Simulation summary

r2SCAN+rVV10 run on a-SiO2 terminated by OH at an areal density of 4.1 nm⁻², band of the bend of OH bonded to Si (the highest in wavenumber of 3 such; one mode per cell) at the reacting site before the step O-H* + SiMe3(OMe) → O-SiMe2(OMe)* + CH4, A_cell = 1.5 nm² (remark: not checked against measurements; one small patch, and a learned potential made the glass) finished: infrared band strength per cell for out-of-plane polarisation = 12 km/mol